Crystal & Symmetry & System & Theory & Remark & Result & observed \\
\hline
ruthenium arsenide RuAs4 & P21/c & (010) facet, thickness t = 5.1 Å & GGA-PBE & - & surface energy 0.64 J m-2 & - \\
Mo1 S2 Se2 W1 & Cm & freestanding sheet, 1 layer thick & vdW-DF & - & hole eff. mass (directional harmonic avg.) 0.585 mₑ & - \\
L12 LiAl3(111) surface & - & thickness t = 6.9 Å & GGA-PBEsol & - & average nearest-neighbour interatomic distance 2.806 Å; distance between the top and bottom atomic planes of the slab 5.050 Å; minimum interatomic distance 2.797 Å & - \\
S1 Sn1 Te1 & P3m1 & freestanding sheet, 4-layer stack & rev-vdW-DF2 & - & vacuum work function 5.06 eV & - \\
Ir2Pd3 & Immm & (001) surface, 13.6 Å film & vdW-DF-cx & - & vacuum work function 4.94 eV & - \\
Ge1 Pt2 Si1(010) surface & P21/m & thickness t = 7.3 Å & GGA-PBEsol & doubtful & DOS at EF 0.352 states/eV per atom & - \\
zinc-blende SiGe & F-43m & - & PET-MAD-S 1.6 (machine-learned potential) & - & highest Γ-point phonon frequency of the simulation cell 411.2 cm^-1; ΔE_mix vs. Fd-3m Si and Fd-3m Ge 9.045 meV atom⁻¹ & - \\
strontium vanadium manganese oxide Sr3VMnO8 & R3m & neutral v_{Sr} (site 1 of 3), 26-atom supercell, referenced to the pure elements & GGA-PBEsol & - & defect formation enthalpy ΔHf 7.02 eV & - \\
indium gallium nitride InGa4N5 & I-4 & neutral V_{N} (next to 4 Ga), 30-atom supercell, referenced to the pure elements & DFT-LDA & doubtful: it includes the strain energy of another functional's geometry & defect formation enthalpy ΔHf 4.04 eV & - \\
GaAlN2 & P3m1 & neutral Ga vacancy, 36-atom cell & GGA-PBEsol & - & total magnetic moment per cell 3.002 Bohr magnetons; maximum spin magnetic moment on a single atom 0.424 Bohr magnetons & - \\
H2 Li1 O2 P1 & C2/m & freestanding sheet, 1 layer thick & DFT-LDA & - & VBM depth below vacuum 6.37 eV & - \\
Na4 S1 Sb4 Se7 & R3m & - & GGA-PBEsol & doubtful & hole eff. mass (directional harmonic avg.) 0.596 mₑ & - \\
Al5 As2 P3 & R3m & Sn_{As} (site 1 of 2), site fraction 1/8 & GGA-PBEsol & - & ΔE_sub 2.28 eV & - \\
lithium & R-3m & neutral V_{Li}, +2% biaxial (111) strain, 36-atom supercell, elemental reference states & MEAM (force field) & - & defect formation enthalpy ΔHf 0.49 eV & Li (bcc, Im-3m): vacancy formation energy = 0.48 eV \\
SrYTiB2O7 & R3 & - & revTPSS & - & net magnetic moment μ 0.08 Bohr magnetons per atom & - \\
zirconium molybdenum nitride ZrMoN2 & P-6m2 & neutral V_{N}, 36-atom supercell, referenced to the pure elements & WC & doubtful: it includes the strain energy of another functional's geometry & defect formation enthalpy ΔHf 3.10 eV & - \\
Cs2 Hg2 S1 Se5 Y2 & Amm2 & - & r2SCAN meta-GGA & - & CBM effective mass 0.29 mₑ & - \\
Hg5 Se2 Te3 & Cm & Ag_{Hg} (site 5 of 5), site fraction 1/15 & GGA-PBE & - & unit-cell parameter a 7.933 Å; lattice parameter b 4.584 Å; cell length c 18.86 Å; mean dopant-site bond length (CN = 4) 2.758 Å; relative variation of the volume per atom -1.190 % & - \\
tungsten ruthenium oxide WRuO4 & P-421m & (001) facet, thickness t = 11.3 Å & r2SCAN meta-GGA & - & computed Eg 0.37 eV & - \\
zirconium titanium nickel silicide Zr2TiNiSi4 & Pm & - & PET-OMat-S (machine-learned potential) & - & formation energy -0.63 eV atom⁻¹ & - \\
Sb3GaSe4Te2 & Cm & - & DFT-LDA & doubtful: it includes the strain energy of another functional's geometry & formation energy -0.22 eV atom⁻¹ & - \\
rock salt lithium fluoride & - & neutral F_{i}, 32-atom supercell & r²SCAN+rVV10 & - & total magnetic moment per cell 1 Bohr magnetons; maximum spin magnetic moment on a single atom 0.435 Bohr magnetons & - \\
wurtzite aluminum phosphide & - & - & HSE06@PBE & - & computed Eg 2.68 eV & AlP (sphalerite, F-43m): band gap = 2.5 eV (298 K) \\
Si4CGe3 & Cm & (010) surface, 3.7 Å film & r²SCAN+D3(BJ)-ATM & doubtful: it includes the strain energy of another functional's geometry & surface energy 0.95 J m-2 & - \\
N8 Si5 Sn1 & Pm & neutral V_{Si} (site 4 of 5), 28-atom supercell, referenced to the pure elements & GGA-PBEsol & doubtful: the cell isn't fully relaxed & defect formation enthalpy ΔHf 10.10 eV & - \\
rock salt hafnium carbide(001) surface & - & thickness t = 9.3 Å & GGA-PBE & - & density of states within about 0.2 eV of the Fermi energy 0.150 states/eV per atom & - \\
Al1 As1 In4 P4(11-20) surface & R3m & thickness t = 8.3 Å & PET-OMAD-S (machine-learned potential) & - & surface energy 0.66 J m-2 & - \\
GaInSb2 & P3m1 & neutral In vacancy, 36-atom cell & DFT-LDA & - & density of states within about 0.4 eV of the Fermi energy 0.222 states/eV per atom & - \\
zirconium platinum germanide ZrPtGe2 & Pmn21 & (100) facet, thickness t = 4.1 Å & DFT-LDA & - & density of states within about 0.2 eV of the Fermi energy 0.522 states/eV per atom & - \\
manganese selenide & R-3m & - & r2SCAN meta-GGA & - & maximum spin magnetic moment on a single atom 4.349 Bohr magnetons & - \\
rock salt tantalum carbide(110) surface & Fm-3m & thickness t = 7.8 Å & GGA-PBEsol & - & vacuum work function 4.09 eV & TaC (Fm-3m): work function = 3.93 eV (298 K) \\
BaAl2TiO6 & R-3 & Ge substituting for Al, 1 in 8 & GGA-PBE & - & unit-cell parameter a 5.054 Å; cell length c 19.02 Å; mean dopant-site bond length (CN = 6) 1.954 Å; relative variation of the volume per atom 1.125 % & - \\